Simulation summary

| Formula | Method | Al-S distance (new bond, first product) [Å] | MBO(Al–S) for the new bond in the first product | Hirshfeld atomic charge of aluminum in product 1 [e] | H-C distance (new bond, second product) [Å] | Second-product Mayer bond order for the newly created H–C bond |
|---|---|---|---|---|---|---|
| the gas-phase protolysis AlH(CH3)2 + CH3SH → AlH(CH3S)(CH3) + CH4 | ωB97X-D3(BJ) | 2.17 | 1.23 | 0.48 | 1.10 | 1.00 |